| Compound | System | Method | Bader atomic charge of the Mo atom taking part in the reaction, at the transition state [e] | Bader atomic charge of the Ta atom taking part in the reaction, at the transition state [e] | Bader atomic charge of the Cl atom taking part in the reaction, at the transition state [e] |
|---|---|---|---|---|---|
| bare Mo(110) slab | reaction TaCl5 → TaCl4* + Cl* at a full inhibitor layer of (dimethylamino)trimethylsilane (bound by SiMe3(NMe2) → SiC5H14N* + ½ H2; 2.0 per nm²), less one molecule per cell,, 1.54 nm² surface unit cell | r2SCAN+rVV10 | 0.07 | 1.65 | -0.67 |